DFT results

Crystal; Symmetry; Case; Method; Remark; Result
MnCo3Ni3; P63/m; -; DFT (PBEsol); -; "DOS near EF (about ±0.4 eV) 1.267 states/eV per atom; near-EF spin polarization 2.06 %; maximum atom-resolved spin moment 2.657 Bohr magnetons"
ordered Sc2Hf0.5Ti0.5O5; No. 38; -; DFT (PBEsol); -; E_form -3.57 eV/atom
Mg3Pt2PdGa3; P31m; neutral Ga vacancy, 27-atom cell; HSE06 hybrid DFT; -; DOS near EF (about ±0.4 eV) 0.285 states/eV per atom
intermetallic SrIrZn2; No. 166; (11-20)-oriented surface, t_film = 10.7 Å; DFT (PBEsol); -; DOS near EF (about ±0.2 eV) 0.572 states/eV per atom
potassium scandium bismuth selenide (K2Sc2Bi2Se); No. 139; Cl_Se defect, 1/5 substitution; HSE06 hybrid DFT; -; DOS near EF (about ±0.4 eV) 0.147 states/eV per atom
Y2GeCl2; No. 166; 2D slab, number of layers: 1; r2SCAN meta-GGA; -; electron affinity 4.01 eV
ordered KSbS0.5Te0.5Se; No. 1; -; HSE06 hybrid DFT; -; mean bond length at the Te site for 2-fold coordination 2.925 Å
radium cadmium phosphide (RaCd2P2); No. 164; (11-20)-oriented surface, t_film = 11.0 Å; DFT (PBEsol); -; γ_surf 0.63 J/m^2
NaICl2; No. 194; -; DD-PBE0; -; "calculated width of the largest electronic gap close to EF 3.692 eV; calculated energy gap between occupied and unoccupied states 3.692 eV"
A15 Mo3Ir; -; Zn_Ir defect, 1/8 substitution; SOGGA; -; substitution energy E_sub 0.41 eV
intermetallic Zr2Sn; No. 62; (100)-oriented surface, t_film = 8.9 Å; HISS; -; DOS near EF (about ±0.2 eV) 0.792 states/eV per atom
Sc2RuCo; P4/mmm; (110) surface, 11.1 Å film; r²SCAN-L; doubtful; DOS near EF (about ±0.2 eV) 0.827 states/eV per atom
intermetallic MnFe4; No. 69; (010)-oriented surface, t_film = 3.9 Å; r2SCAN meta-GGA; -; "DOS near EF (about ±0.2 eV) 1.211 states/eV per atom; near-EF spin polarization -41.50 %; maximum atom-resolved spin moment 2.825 Bohr magnetons"
intermetallic PdAuIn2; No. 225; -; r²SCAN+rVV10; -; average volume per atom 18.3 Å³ per atom
MgIn2Po4; I-42m; -; HSE06 hybrid DFT; -; E_form -0.46 eV/atom
Mg3Cd3Se4Te2; No. 1; neutral Vac_Mg defect (site 1 of 3), 24-atom host supercell; vdW-DF2; doubtful: the moment doesn't fit the electron count, so bands are partly filled on this k-mesh; "cell spin magnetic moment 1.332 Bohr magnetons; maximum atom-resolved spin moment 0.346 Bohr magnetons"
FrNa2LiCu2P2; No. 12; -; PET-MAD-S 1.6 (machine-learned potential); -; E_form -0.45 eV/atom
intermetallic CoGaSn; No. 46; -; PET-OMat-S (machine-learned potential); -; average volume per atom 16.5 Å³ per atom
La2CuZnSi2; P-6m2; neutral Si vacancy (next to 3 Zn), 24-atom cell; AM05; -; DOS near EF (about ±0.4 eV) 0.769 states/eV per atom
yttrium ruthenium germanide (YRu2Ge2); No. 139; (100)-oriented surface, t_film = 6.3 Å; r2SCAN meta-GGA; -; "nearest-neighbor distance averaged over all atoms 2.546 Å; distance between the top and bottom atomic planes of the slab 4.385 Å; closest atom–atom distance 2.364 Å"
titanium tantalum zinc carbide (TiTaZnC); No. 160; (11-20)-oriented surface, t_film = 6.1 Å; HSE06 hybrid DFT; -; DOS near EF (about ±0.2 eV) 0.548 states/eV per atom
double perovskite Ca2NiWO6; -; S_O defect (site 3 of 3), 1/24 substitution; r²SCAN+rVV10; -; "cell spin magnetic moment 8 Bohr magnetons; maximum atom-resolved spin moment 1.690 Bohr magnetons"
intermetallic Ru2Co5; -; (0001)-cut slab, ~14 Å slab cut parallel to {111} of the cubic parent structure, with Ir occupying the outermost Ru sites; HISS; -; calculated VBM–CBM gap 0.00 eV
SnTeS4; Pmn21; sheet, 4 layers; HSE06+D3(BJ); -; "calculated Eg^dir 1.569 eV; reciprocal of the direction-averaged inverse hole effective mass 0.525 m_0"